{"compound": "amorphous InGaZnO_x (In/Ga/Zn molar ratio 2/1/1)", "system": "O atom (bonded to 3 In at 2.04 to 2.06 Å), defect-free, quenched sample 4", "method": "LAK on r²SCAN geometries", "remark": "such values missed their lab check; a learned potential made the glass", "C_Q(¹⁷O) [MHz]": 4.32}
{"compound": "interstitial H in amorphous Ga-Zn-O with an Ga/Zn atomic ratio of 1/2", "system": "mean over samples", "method": "HSE06 (relaxed in HSE06) + transition-state theory with r²SCAN prefactors", "remark": "a learned potential made the glass; the activation energy is too high, to judge by measurements", "activation energy Ea for diffusion of the defect with charge +1 between 100 and 400 °C [eV]": 1.34}
{"compound": "non-crystalline Si₃N₄ with 4.3 surface NH₂ and 4.3 surface NH per square nanometer", "system": "reaction N-H* + Hf(MeCp)2Me(OMe) → N-Hf(MeCp)2(OMe)* + CH4 (Hf(MeCp)2Me(OMe) = methoxo(methyl)bis(methylcyclopentadienyl)hafnium), 1.16 nm² cell", "method": "r²SCAN+rVV10", "remark": "not checked against measurements; its edge-sharing tetrahedra may be unusually reactive; one patch of a glass that a learned potential made; the slab has a lower form", "reaction energy before product desorption, relative to the separated reactants [eV]": -2.12, "net reaction energy with reactants and products at infinite separation [eV]": -1.95, "gaseous product desorption energy [eV]": 0.17}
{"compound": "the aqueous equilibrium [AuI(H2O)] + I⁻ ⇌ [AuI2]⁻ + H2O", "method": "LC-ωPBE-D3(BJ)/SMD//B3LYP-D4 with no outer waters", "remark": "the same calculation in ωB97M-V/SMD missed its lab check; the method's mean absolute error on like measurements is 8.8 log units", "log₁₀ K_bind (25 °C)": 14.7}
{"compound": "NiAl", "space_group": "Pm-3m", "system": "free-standing 3.06 nm thick (111) film, 37 atomic layers, both faces Al-terminated", "method": "RPBE on rescaled r²SCAN geometries", "density of states at the Fermi level [states/(eV atom)]": 0.480}
{"compound": "alpha-quartz SiO2", "space_group": "P3221", "system": "C on Si's site next to F on O's site, charge 0, spin 1/2, about C1 symmetry, nucleus: O with 1 C at 1.34 Å and 1 Si at 1.60 Å, 1.34 Å from the atom with the most spin", "method": "DD-PBE0 on HSE06 geometries", "Fermi contact hyperfine coupling a_iso of ¹⁷O [MHz]": -42.0, "¹⁷O dipolar hyperfine coupling T (A∥ = a_iso + 2T) [MHz]": -15.4, "nuclear quadrupole coupling constant of ¹⁷O [MHz]": -10.4, "Voronoi spin population of the atom [electrons]": 0.086}
{"compound": "SiMe3(NMe2) adsorbed on fluorinated bixbyite Y2O3(111), with 3.1 bridging F per nm²", "system": "coverage 0.52 per nm², intact", "method": "rev-vdW-DF2//r²SCAN+rVV10", "remark": "not checked against measurements", "E_slab+ads − E_slab − E_ads,free [eV]": -1.01}
{"compound": "Σ5 (210)[001] symmetric tilt grain boundary in rock-salt MgO", "method": "RPA", "remark": "not checked against measurements; a coarse k-mesh", "γGB [J/m2]": 1.612}
{"compound": "freestanding (010)-oriented monoclinic Hf₀.₅Zr₀.₅O₂ (P21/c) thin film with a thickness of 8 cation layers", "system": "Hf and Zr in alternate planes, bare", "method": "r²SCAN+rVV10", "remark": "not checked against measurements", "cation sublattice layer spacing L1–L2 (L1 at the face with the higher vacuum level E_vac) [Å]": 2.395, "cation sublattice layer spacing L2–L3 (L1 at the face with the higher vacuum level E_vac) [Å]": 2.648, "cation sublattice layer spacing L3–L4 (L1 at the face with the higher vacuum level E_vac) [Å]": 2.592, "cation sublattice layer spacing L4–L5 (L1 at the face with the higher vacuum level E_vac) [Å]": 2.615, "cation sublattice layer spacing L5–L6 (L1 at the face with the higher vacuum level E_vac) [Å]": 2.592, "cation sublattice layer spacing L6–L7 (L1 at the face with the higher vacuum level E_vac) [Å]": 2.644}
{"compound": "interstitial Ca atom in organosilicate glass (SiCOH) with one methyl per three Si atoms", "system": "Fermi level at mid-gap", "method": "r²SCAN+rVV10 on r²SCAN geometries", "remark": "not checked against measurements; the glass is a bond-switching model", "thermodynamically stable charge state [e]": 2}
{"compound": "reaction SnI₂(g) + e⁻ → SnI⁺(g) + I(g) + 2e⁻", "method": "CCSD(T)//ωB97X-D3(BJ)", "remark": "not checked against measurements", "Eth (thermochemical, 0 K) [eV]": 9.54}
{"compound": "phosphosilicate glass with one P to eight Si (modelled as Si32P4O74)", "system": "reaction P-O + HCl → P-Cl + H-O of one molecule with one P-O bond, at one 1.58 Å bond picked for a low transition state, with the attacked P bonded to 4 O, and the leaving O to 1 P and 1 Si at an angle of 137° to the bond", "method": "r²SCAN+rVV10", "remark": "barely checked against measurements; the glass is a bond-switching model; other bonds change too; probably about 0.2 eV too low, to judge by coupled cluster on molecules; the highest of 2 saddles", "transition state energy ETS (referenced to the free gas and pristine glass) [eV]": 1.21, "energy barrier relative to the most stable pre-reaction complex at the bond [eV]": 1.47}
{"compound": "dihafnium silicide", "space_group": "I4/mcm, tetragonal", "system": "point defect Va_Si", "method": "PBEsol", "remark": "the same calculation in r2SCAN missed its lab check on diffusion in compounds", "effective defect formation energy in the stoichiometric compound at 300 °C [eV]": 2.58}
{"compound": "wurtzite AlN containing 16.7 at.% neodymium relative to total cations", "system": "stress-free, one quasi-random Al40Nd8N48 cell, single domain", "method": "HSE06", "remark": "the same calculation in r2SCAN+rVV10 missed its lab check", "d33 [pm/V]": 6.7, "d31 [pm/V]": -3.2, "d15 [pm/V]": -5.4, "clamped-film piezoelectric coefficient d33,f along c [pm/V]": 4.46}
{"compound": "calcium- and hafnium-codoped wurtzite Al₀.₆₇Sc₀.₃₃N, with 8.33% and 8.33% of cation sites occupied, respectively", "system": "stress-free, one quasi-random Al24Sc16Hf4Ca4N48 cell, single domain", "method": "PBEsol", "remark": "not checked against measurements; functionals disagree widely", "piezoelectric coefficient e33 [C/m²]": 3.76}
{"compound": "amorphous In-Ga-Zn oxide (In:Ga:Zn = 2:1:2)", "system": "O atom (bonded to 3 In; 3.43 Å from the defect) at an O vacancy (charge 0; the missing O was bonded to 1 In, 1 Ga and 1 Zn; nearest metals Ga at 1.5 Å, Zn at 1.6 Å, In at 2.2 Å, Zn at 3.3 Å and Zn at 3.4 Å)", "method": "r2SCAN", "remark": "not checked against measurements; a learned potential made the glass; with the core hole its sign may differ", "O 1s binding energy shift without final-state effects, relative to the O average in the defect-free film [eV]": -0.59, "initial-state chemical shift of the O 1s XPS binding energy from the same atom's defect-free value [eV]": 0.10}